| Formula | Theory | Remark | Result |
|---|---|---|---|
| a-Ti-Si-Nb-O (cation ratio Ti:Si:Nb = 84:9:7) | r2SCAN+rVV10 | a learned potential made the glass | density 3.906 g/cm³; Young's modulus 124.491 GPa; mean coordination of the cations 5.495; mean bond length 1.916 Å; formation energy -3.220 eV/atom |
| amorphous Si76Ba14Al10 oxynitride with 16% N | r2SCAN+rVV10 | a learned potential made the glass | density 2.99 g/cm³ |
| amorphous zirconium hafnium tantalum titanium oxide (Zr0.31Hf0.28Ta0.23Ti0.18O2.115) | r2SCAN+rVV10 | a learned potential made the glass | density 6.89 g/cm³ |
| a-Se-Ge (45 at.% Ge, balance Se) | r2SCAN+rVV10 | a learned potential made the glass | density 4.620 g/cm³; Young's modulus 24.748 GPa; mean coordination 2.893; mean bond length 2.466 Å; formation energy -0.150 eV/atom |
| a-Al21.3B21.3O44.2N13.2 | r2SCAN+rVV10 | a learned potential made the glass | density 2.588 g/cm³; Young's modulus 114.486 GPa; mean coordination of the cations 3.715; mean bond length 1.652 Å; formation energy -2.415 eV/atom |
| amorphous As35Ge23Ag5Se37 | r2SCAN+rVV10 | a learned potential made the glass | density 4.90 g/cm³ |
| Fe-Cr-B metallic glass (16 at.% Cr and 11 at.% B, balance Fe) | DFT-r2SCAN | a learned potential made the glass | density 7.270 g/cm³; mean coordination 12.381; mean bond length 2.546 Å; formation energy 0.171 eV/atom |
| Co-Fe-B-Ta metallic glass (29 at.% Fe, 24 at.% B and 13 at.% Ta, balance Co) | DFT-r2SCAN | a learned potential made the glass | density 9.681 g/cm³; mean coordination 11.97; mean bond length 2.471 Å; formation energy -0.044 eV/atom |
| a-Si25.1Mg14.1O53.5N7.3 | a learned potential | - | density 2.595 g/cm³; number density 77.872 atoms/nm³; mean coordination of the cations 4.275 |
| a-Al31.8Si8.4O50.2N9.6 | r2SCAN+rVV10 | a learned potential made the glass | density 3.064 g/cm³; Young's modulus 164.642 GPa; mean coordination of the cations 4.410; mean bond length 1.792 Å; formation energy -2.821 eV/atom |
| a-Al-Hf-O (cation ratio Al:Hf = 94:6) | r2SCAN+rVV10 | a learned potential made the glass | density 3.710 g/cm³; Young's modulus 168.801 GPa; mean coordination of the cations 4.723; mean bond length 1.836 Å; formation energy -3.258 eV/atom |
| a-Si24.6B12.3La2.8O37.4N22.9 | r2SCAN+rVV10 | a learned potential made the glass | density 2.820 g/cm³; Young's modulus 105.721 GPa; mean coordination of the cations 3.822; mean bond length 1.711 Å; formation energy -2.132 eV/atom |
| a-Te-Sb-As (38 at.% Sb and 20 at.% As, balance Te) | r2SCAN+rVV10 | a learned potential made the glass | density 5.78 g/cm³ |
| amorphous aluminum yttrium hafnium zirconium oxide (Al0.49Y0.24Hf0.18Zr0.09O1.635) | r2SCAN+rVV10 | a learned potential made the glass | density 5.15 g/cm³ |
| a-Ge-Te-Sb (38 at.% Te and 12 at.% Sb, balance Ge) | r2SCAN+rVV10 | a learned potential made the glass | density 5.513 g/cm³; Young's modulus 34.813 GPa; mean coordination 3.167; mean bond length 2.650 Å; formation energy 0.088 eV/atom |
| amorphous Hf76Al18La6 oxynitride with 24% N | r2SCAN+rVV10 | a learned potential made the glass | density 8.60 g/cm³ |